DFT results

Gd/InP(100) was studied in DFT (r2SCAN), where its specific interface energy γ_i equals -3.40 J m⁻².
Hf/AlAs(001) was studied in DFT (r2SCAN), where its specific interface energy γ_i equals -0.0503 J m⁻².
VSi2/AlGaSb2(001) was studied in DFT (r2SCAN), where its specific interface energy γ_i equals 1.72 J m⁻².
NbSi2/GaSb(110) was studied in DFT (r2SCAN), where its specific interface energy γ_i equals 1.53 J m⁻².
Within DFT (r2SCAN), Ni2Si/AlAs(110) is found to have a specific interface energy γ_i of 1.52 J m⁻².
Ni2Si/InAlAs2(001) was studied in DFT (r2SCAN), where its specific interface energy γ_i equals 1.49 J m⁻².
NiSi/ZnSe(001) was studied in DFT (r2SCAN), where its specific interface energy γ_i equals 1.57 J m⁻².
Within DFT (r2SCAN), La/InP(110) is found to have a specific interface energy γ_i of -3.86 J m⁻².